Task: estimate the r2SCAN+rVV10 result for KDySiSe4 (P21).
Answer: electron density of states mass 2.1 m_e, effective density of conduction states at 300 K 7.5e+19 per cm³, distance to the next conduction band 0.35 eV, hole mass 1.1 m_e, hole density of states mass 2.6 m_e and effective density of valence states at 300 K 1e+20 per cm³

Q: What does r²SCAN give for LaCu<sub>2</sub>Ga (P6<sub>3</sub>/mmc)?
A: The site moments (La) is 0.06 μB.

Q: What does HSE06 give for GeRuS (Pmn2<sub>1</sub>)?
A: The calculated least direct gap is 1.71 eV and the calculated band gap with spin-orbit coupling is 1.35 eV.

Q: What does r²SCAN give for CaCuGa (C2/m)?
A: The elastic constant (C11) is 91.8 GPa, the elastic constant (C12) is 30.5 GPa, the elastic constant (C13) is 41.1 GPa, the elastic constant (C22) is 135 GPa, the elastic constant (C23) is 35.9 GPa and the elastic constant (C33) is 102 GPa.

Task: estimate the r2SCAN+rVV10 result for Y6Ge3TeSe2 (C2/m).
Answer: permittivity at 633 nm (ε1) 5.3 and permittivity at 633 nm (ε2) 11

Task: estimate the r²SCAN result for Ni<sub>2</sub>Pd<sub>5</sub>Cu (I4/mmm).
Answer: mean Bader basin volume (Ni) 11.2 Å³, mean Bader basin volume (Pd) 15.3 Å³ and mean Bader basin volume (Cu) 11.0 Å³

Q: What does HSE06 give for Ni<sub>2</sub>Rh<sub>6</sub>Pt (C2/m)?
A: The calculated band gap is 0.00 eV.

Q: What does r2SCAN+rVV10 give for Rb<sub>2</sub>AuO<sub>2</sub> (I4/mmm)?
A: The elastic constant (C11) is 40.5 GPa, the elastic constant (C12) is 25.2 GPa, the elastic constant (C13) is 21.1 GPa, the elastic constant (C33) is 82.6 GPa, the elastic constant (C44) is 9.7 GPa and the elastic constant (C66) is 21.8 GPa.